Simulation summary

[r2SCAN+rVV10] CsHfO2F (P4/mmm), (102)-oriented surface: surface energy = 0.90 J/m2
[HSE06] Li5AgTa2Te8 (P-42m): calculated band gap = 2.26 eV
[ensemble Monte Carlo (on r2SCAN's valleys corrected by HSE06)] AgHg2GaS4 (Pmn21), bands: hse06, direction: slowest, kelvin: 300, field: 100, length: 50: mean velocity of electrons over their first 50 nm at 100 kV/cm, in the slowest direction = 3.02 10⁷ cm/s, electron mobility along the field by Monte Carlo, in the slowest direction = 650 cm²/(V s)
[r²SCAN] ThCr2Si2-type ScCo2Si2: resistivity at 300 K of a square wire 8 nm wide in r2SCAN = 19.1 μΩ cm
[HSE06] CuBe2AlTe4 (I-4), temperature: 300: lattice thermal conductivity along c at 300 K by the Boltzmann equation in HSE06 = 16.81 W/(m K)
[r²SCAN] Cu3Zn2Ga (Pmma): bulk modulus = 130 GPa
[r²SCAN] TiNb2MoC4 (R-3m): density = 7.29 g/cm³, energy above competing phases = 95 meV/atom, cohesive energy = 7.24 eV/atom, states at Fermi level = 0.36 per eV per atom
[r²SCAN] Hf8Ti3Ta5Al12 (P6mm): net moment = 0.00 μB/atom
[r²SCAN] BaSiF6 (R-3): density = 4.47 g/cm³, cohesive energy = 5.34 eV/atom; vs experiment: BaSiF6 (rhombohedral, R-3m): density = 4.29 g/cm³
[phonons alone in PBEsol, with the spins held in order, at 300 K] FeNi8 (C2/m): phonon-limited mean free path of electrons at 300 K = 72.6 nm, phonon-limited resistivity at 300 K = 1.95 μΩ cm
[Boltzmann equation in PET-MAD, on a structure that the potential relaxed and DFT didn't] CaCu2O4 (I41/a), temperature: 300: mean lattice thermal conductivity at 300 K by the Boltzmann equation in a learned potential = 13.79 W/(m K), lattice thermal conductivity in its best direction at 300 K by the Boltzmann equation in a learned potential = 15.51 W/(m K), lattice thermal conductivity in its worst direction at 300 K by the Boltzmann equation in a learned potential = 12.93 W/(m K), ratio of the best direction's lattice thermal conductivity to the worst's at 300 K by the Boltzmann equation in a learned potential = 1.20, mean lattice thermal conductivity with one isotope of each element at 300 K by the Boltzmann equation in a learned potential = 13.95 W/(m K), mean width of the phonons, as a share of their frequency, at 300 K by the Boltzmann equation in a learned potential = 1.12 %
[r²SCAN] SrSn3 (R-3m): density = 5.43 g/cm³, energy above competing phases = 33 meV/atom, states at Fermi level = 0.09 per eV per atom
[G₀W₀@r2SCAN] epsilon-Cu3Sn (Pmmn), start: r²SCAN: lifetime of electrons at 2 eV by G0W0 = 19.3 fs, inelastic mean free path of electrons at 2 eV by G0W0 = 16.8 nm, lifetime of holes at 2 eV by G0W0 = 21.0 fs, inelastic mean free path of holes at 2 eV by G0W0 = 8.8 nm, inelastic mean free path of electrons at 5 eV by G0W0 = 4.3 nm
[r²SCAN] Co2NiB (Pnma), (031) surface: surface energy = 2.53 J/m2
[r²SCAN] Li16Cu32GaGe3Si12 (Fmmm): least plasma energy over polarisations = 5.94 eV, ratio of the second-greatest to the greatest of the three principal plasma energies = 0.99, share of sunlight that a flat surface absorbs = 28 %, transmittance of daylight through a film 10 nm thick = 72 %, plasmonic quality −ε1/ε2 at 633 nm = 2.79, reflectance at 633 nm = 77 %
[DD-r2SCANH with spin-orbit coupling] ordered HgSn0.5Si0.5P2 (I-4): calculated band gap = 1.12 eV
[r2SCAN+U] MoO(SO4) (P-1): energy of formation = -1.72 eV/atom
[rev-vdW-DF2] Mg3B2O2 (R-3m): density = 3.13 g/cm³, energy above competing phases = 58 meV/atom, states at Fermi level = 0.11 per eV per atom
[PBEsol, with HSE06's band energies] ordered Cd0.25Zn0.75Se (P63mc), carriers: electrons: acoustic phonons' share of the electrons' resistance, to the nearest 5% = 0.00 %, electrons' density-of-states mass on HSE06's bands = 0.13 mₑ
[GGA-PBEsol] germanium arsenide (GeAs) (Fm-3m), (100)-oriented surface: surface energy = 0.47 J/m2
[r²SCAN] Zr4Nb3Pb (Im-3m): largest atomic moment = 0.50 μB, magnetisation = 0.22 T, size of the spin polarisation at Fermi level = 15 %, lead of parallel spins over the best other order = 29 meV per magnetic atom
[r²SCAN] ScZr2B4C (P63/mmc): phonon-limited resistivity at 300 K = 12.6 μΩ cm
[r²SCAN] Rh13Al2 (P-1): ratio of the second-greatest to the greatest of the three principal plasma energies = 0.76, share of sunlight that a flat surface absorbs = 20 %, transmittance of daylight through a film 10 nm thick = 13 %, plasmonic quality −ε1/ε2 at 633 nm = 1.02, reflectance at 633 nm = 79 %, contrast of the reflectance between polarisations at 633 nm = 3 points
[r2SCAN's bands fitted to HSE06's (with spin-orbit coupling)] AgScTe2 (C2/m): band gap of the bands used, in HSE06 with spin-orbit coupling = 0.70 eV
[r2SCAN+rVV10] TlYTe2 (R-3m): shear modulus = 22 GPa, Young's modulus = 55 GPa
[r2SCAN+U] CuAu2O4 (P21/c): energy of formation = -0.41 eV/atom
[r²SCAN] Mg6NiPd5 (P-3m1): net moment = 0.00 μB/atom
[HSE06] BiCuTe2 (R3m) (remark: without spin-orbit coupling): calculated band gap = 0.85 eV
[r²SCAN] LiCa4InAs4 (P21): calculated band gap = 1.53 eV
[SCAN] Sc2RuAl (P4/mmm): net moment = 0.00 μB/atom
[r²SCAN] Y2MnO5 (C2/m) (remark: the magnetic order is undecided): net moment = 0.38 μB/atom
[r²SCAN] KYMg2Se4 (P-3m1), temperature: 300: lattice thermal conductivity along c at 300 K by the Boltzmann equation in r2SCAN = 2.51 W/(m K)